DFT results

We ran MEAM (force field) on Mn$_6$Co$_7$ (R$\bar{3}$m) and found that its isotropic shear modulus μ (Hill approximation) is 57.92 GPa, its E$_{Hill}$ is 155.9 GPa, its second-order elastic constant C$_{11}$ is 269.1 GPa, its second-order elastic constant C$_{12}$ is 134.4 GPa, its second-order elastic constant C$_{13}$ is 110.7 GPa and its second-order elastic constant C$_{33}$ is 270.6 GPa.
When rhombohedral CoLa2PbSrTe2O12 (R3) is calculated with MACE-MPA-0 (machine-learned potential), the isotropic shear modulus μ (Hill approximation) is 41.10 GPa, the E$_{Hill}$ is 108.5 GPa, the second-order elastic constant C$_{11}$ is 179.8 GPa, the second-order elastic constant C$_{12}$ is 101.2 GPa, the second-order elastic constant C$_{13}$ is 56.88 GPa and the second-order elastic constant C$_{33}$ is 137.2 GPa.